DFT results

formula; space group; system; functional; result
MgCaP2Se6; R3, rhombohedral; -; r2SCAN meta-GGA; "ordinary refractive index 2.510; n (E ∥ c) 2.137"
calcite calcium carbonate; R-3c, rhombohedral; C 1s XPS peak, reference: graphite, in space group 194; r2SCAN meta-GGA; "electron binding energy with the valence band edge E_v taken as zero 287.81 eV; chemical shift of the core level 3.41 eV; core-level shift excluding final-state screening 1.34 eV; final-state contribution to the core-level shift 2.06 eV"
Sc4Se5S; C2/m, monoclinic; -; r2SCAN meta-GGA; "S a-axis RMS displacement at 298 K 0.087 Å; root mean square displacement (RMSD) of S along the crystallographic b axis at 298 K 0.085 Å; rms vibrational amplitude of sulfur in the c direction at 298 K 0.089 Å"
CuAl2O4 (copper aluminate); Cm, monoclinic; at 300 kelvin; r2SCAN meta-GGA; "κ_L 4.1 W/(m K); monoisotopic lattice thermal conductivity 4.1 W/(m K); κ_lat (grain size 100 nm) 3.2 W/(m K); phonon thermal diffusivity 1.3 mm²/s; isochoric volumetric heat capacity 3.09 MJ/(m³ K); C_v-weighted anharmonic phonon linewidth as % of frequency 1.9"